Calculated properties

r2SCAN gives Sc₂PdPt₃Zn₃ (space group Cm) an average nearest-neighbor distance around Pt (CN = 12) of 2.814 Å and an average nearest-neighbor distance around Pd (CN = 12) of 2.805 Å.